DFT results

Task: estimate the DFT (PBEsol) result for the (001) TlPO3 surface (space group P2_1/c, #14) (12.1 Å thick film).
Answer: conduction band minimum below the vacuum level 2.66 eV

Q: What does HSEsol give for the (10-11) In2Te3 surface (space group R-3c, #167) (12.2 Å thick film) (remark: doubtful: this k-mesh is coarse for a metal)?
A: The conduction band minimum below the vacuum level is 4.66 eV.

Task: estimate the HSE06 hybrid DFT result for the (001) CdAuRbS2 surface (space group Pcca, #54) (13.9 Å thick film).
Answer: conduction band minimum below the vacuum level 2.67 eV

Task: estimate the HSE06+D3(BJ) result for a sheet of Sn4GeS4Se6 (space group Cm) (1 layer).
Answer: conduction band minimum below the vacuum level 5.24 eV

Q: What does r2SCAN meta-GGA give for the (110) Sn2PbSSe2 surface (space group I4/mmm, #139) (5.9 Å thick film)?
A: The conduction band minimum below the vacuum level is 2.97 eV.

Q: What does DFT (PBEsol) give for the (11-20) surface of Ba2AuN (space group R-3m) (14.0 Å film)?
A: The conduction band minimum below the vacuum level is 2.20 eV.

Q: What does revTPSS give for the (100) surface of LiMgBN2 (space group I-4m2) (11.3 Å film)?
A: The conduction band minimum below the vacuum level is 2.02 eV.

Task: estimate the HSE06 hybrid DFT result for a (010) surface slab of GaNaO2 (approximately 7 Å thick, with Cu on the outermost Na sites).
Answer: conduction band minimum below the vacuum level 3.57 eV

Q: What does HSE06 hybrid DFT give for the (010) Cu2GeSe3 surface (space group Cmc2_1, #36) (10.1 Å thick film)?
A: The conduction band minimum below the vacuum level is 4.16 eV.

Task: estimate the r2SCAN+rVV10 result for the (10-11) Bi2BaO6 surface (space group P-31m, #162) (7.4 Å thick film).
Answer: conduction band minimum below the vacuum level 4.99 eV

Q: What does N12-SX give for the (10-10) ZnMgSSe surface (space group P6_3mc, #186) (3.5 Å thick film)?
A: The conduction band minimum below the vacuum level is 2.49 eV.

Q: What does r2SCAN meta-GGA give for the (101) TlNaO2 surface (space group I4_1/amd, #141) (8.5 Å thick film)?
A: The conduction band minimum below the vacuum level is 3.49 eV.

Task: estimate the r2SCAN+rVV10 result for a 2D sheet of RhSbS3.
Answer: conduction band minimum below the vacuum level 4.78 eV

Q: What does HSE06 hybrid DFT give for the (100) surface of SrAc2S2H4 (space group I4/mmm) (4.2 Å film)?
A: The conduction band minimum below the vacuum level is 1.62 eV.

Task: estimate the rVV10 result for a 2D sheet of NbAuS3 (space group P2_1/m, #11) (layer count 2).
Answer: conduction band minimum below the vacuum level 5.60 eV

Q: What does DFT (PBEsol) give for the (110) surface of CaBi2O4 (space group C2/m) (13.3 Å film)?
A: The conduction band minimum below the vacuum level is 3.61 eV.

Q: What does DFT (PBEsol) give for the (100) ZnMgO2 surface (space group Pmmn, #59) (7.5 Å thick film)?
A: The conduction band minimum below the vacuum level is 4.16 eV.

Task: estimate the HSE06 hybrid DFT result for the (100) ZnHg4Se4Te surface (space group Imm2, #44) (8.6 Å thick film).
Answer: conduction band minimum below the vacuum level 4.42 eV

Task: estimate the r2SCAN+rVV10 result for the (010) GaMoO3 surface (space group C2/c, #15) (9.1 Å thick film) (remark: not the ground state; doubtful: the run may have ended in a false, metastable or unconverged electronic or spin state).
Answer: conduction band minimum below the vacuum level 4.83 eV

Q: What does optB86b-vdW give for a 2D sheet of MnV2Br6 (space group C2/m, #12) (1L) (remark: not the ground state)?
A: The conduction band minimum below the vacuum level is 4.48 eV.

Task: estimate the HSE12s result for the (100) Zn2Cd3Se2Te3 surface (space group Imm2, #44) (4.3 Å thick film).
Answer: conduction band minimum below the vacuum level 3.27 eV

Q: What does HSE12s give for the (100) Mg3S2Se surface (space group Immm, #71) (9.3 Å thick film)?
A: The conduction band minimum below the vacuum level is 3.40 eV.

Q: What does mBEEF give for the (010) CdMgSSe surface (space group Pm, #6) (18.7 Å thick film)?
A: The conduction band minimum below the vacuum level is 3.87 eV.

Task: estimate the r2SCAN meta-GGA result for the (100) In5P3Sb2 surface (space group C2, #5) (9.7 Å thick film).
Answer: conduction band minimum below the vacuum level 3.33 eV

Task: estimate the r2SCAN+D4 result for a 2D sheet of In2TeSe (space group Cm, #8) (layer count 4) (remark: doubtful).
Answer: conduction band minimum below the vacuum level 4.25 eV

Q: What does DFT (PBEsol) give for the (001) surface of CrSbSe (space group P213) (12.6 Å film)?
A: The conduction band minimum below the vacuum level is 4.60 eV.

Task: estimate the HLE17 result for the (110) SrHN surface (space group I4mm, #107) (7.9 Å thick film).
Answer: conduction band minimum below the vacuum level 1.42 eV

Q: What does rVV10 give for a sheet of InNbO3 (space group R-3) (1 layer)?
A: The conduction band minimum below the vacuum level is 3.13 eV.

Task: estimate the HSE06 hybrid DFT result for the (11-20) LiNbO3-type TiMgO3 surface (7.6 Å thick film).
Answer: conduction band minimum below the vacuum level 3.25 eV

Q: What does r2SCAN+SOC give for the (010) Ba2Se3 surface (space group P-1, #2) (14.7 Å thick film)?
A: The conduction band minimum below the vacuum level is 1.80 eV.

Q: What does HSEsol give for a 2D sheet of VHf2S4Se2 (space group C2/m, #12) (1L) (remark: doubtful)?
A: The conduction band minimum below the vacuum level is 5.70 eV.

Task: estimate the SOGGA result for the (010) surface of AgGaTe2 (space group P21/c) (8.2 Å film).
Answer: conduction band minimum below the vacuum level 3.89 eV